Computed values

| compound | symmetry | case | theory | remark | result |
|---|---|---|---|---|---|
| Sr2Ni3 | Immm | - | PBEsol | - | formation enthalpy 0.01 eV/atom |
| monoclinic Gd2O3 | - | La_Gd defect (site 2 of 3), 1 in 12 | PET-OMat-S (machine-learned potential) | - | substitutional energy 0.15 eV |
| Sc5ZrIn4(110) slab | P4/mmm | 4.6 Å film | SevenNet-l3i5 (machine-learned potential) | - | E_surf 0.74 J/m2 |
| In2GaAsSb2 | I-4m2 | - | r²SCAN | - | length of lattice vector a 4.432 Å; unit-cell parameter c 18.83 Å; mass density 5.549 g/cc; mean NN distance 2.672 Å; smallest interatomic separation 2.671 Å |
| Ru2Co3Ni | P3m1 | (11-20) surface, 3.9 Å film | PBEsol | - | electron work function 4.53 eV |
| Pd5Au4Ag2 | P-1 | Pt_Ag defect, 1 in 6 | SG4 | - | density of electronic states g(E) within roughly 0.4 eV on either side of the Fermi level 0.878 states/eV per atom |
| EuFe4Al8 | I4/mmm | V_Fe (q = 0) defect, 26-atom cell | HSE06 | - | density of electronic states g(E) within roughly 0.4 eV on either side of the Fermi level 0.288 states/eV per atom; electron spin polarization in an energy window around EF -18.81 %; total spin moment ms of the cell 30.94 μ_B; largest on-site spin moment 6.852 μ_B |
| NiCu5Al2 | Fddd | Zn_Al defect, 1 in 8 | PBEsol | - | density of electronic states g(E) within roughly 0.4 eV on either side of the Fermi level 0.380 states/eV per atom |
| GaAlNAs | Cm | V_Al (q = 0) defect (next to 3 N), 36-atom cell | vdW-DF2 | - | density of electronic states g(E) within roughly 0.4 eV on either side of the Fermi level 0.195 states/eV per atom |
| Al3NP2 | P3m1 | P_Al (q = 0) defect (site 1 of 6), 48-atom cell, from the pure elements | TM | doubtful: it includes the strain energy of another functional's geometry | defect formation energy 2.15 eV |
| MgAg2GeTe4 | I-42m | (100) surface, 9.5 Å film | HSE06 | - | E_surf 0.53 J/m2 |
| CrAl3 | I4/mmm | Mo_Cr defect, 1 in 8 | MACE-MPA-0 (machine-learned potential) | - | substitutional energy -0.58 eV |
| ordered ZnS0.25Se0.5Te0.25 | Amm2 | - | PBEsol | - | S-wave velocity of the polycrystalline material 2.322 km s⁻¹; Debye temperature ΘD from the average sound velocity 272.2 K |
| Ti8C3N5 | P-1 | N_C (q = 0) defect (site 2 of 2), 32-atom cell | r2SCAN+rVV10 | - | density of electronic states g(E) within roughly 0.4 eV on either side of the Fermi level 0.343 states/eV per atom |
| W2Ti3V3Si8 | Pmm2 | Mo_W defect (next to 6 Si, 2 Ti and 4 W), 1 in 4 | PET-OMat-S (machine-learned potential) | - | substitutional energy -0.37 eV |
| Hf3Ti2Se8Te2 | - | Cl substituting for Se (site 1 of 8) in a sheet, 1 in 16 | optPBE-vdW | doubtful: it includes the strain energy of another functional's geometry | substitutional energy -0.89 eV |
| MgPtO3 | R3c | - | PBEsol | - | formation enthalpy -1.50 eV/atom |
| CaZrV2O8(100) slab | I-4m2 | 7.0 Å film | r2SCAN+D3(BJ)-ATM | - | E_vac − E_VBM 7.78 eV |
| Zr5MoRh4(110) slab | P4/mmm | 9.3 Å film | LDA | - | electron work function 4.17 eV |
| V5Mo2(100) slab | C2/m | 13.4 Å film | PET-OMat-S (machine-learned potential) | - | E_surf 2.88 J/m2 |
| Te2As2Se | R-3m | - | PET-MAD-S 1.6+D3(BJ) (machine-learned potential) | without LO-TO splitting | ω_max(Γ) 226 cm⁻¹ |
| Be4CdTe5 | I-4m2 | (100) surface, 6.1 Å film | HSE06 | - | calculated electronic band gap 1.28 eV |
| ordered CaZnSi0.5Ge0.5(11-20) slab | P-6m2 | 6.3 Å film | HSEsol | - | calculated electronic band gap 0.00 eV |
| Fe2Co3Ge | P-3m1 | Co_Fe (q = 0) defect, 36-atom cell | r2SCAN+rVV10 | - | total spin moment ms of the cell 62.98 μ_B; largest on-site spin moment 3.129 μ_B |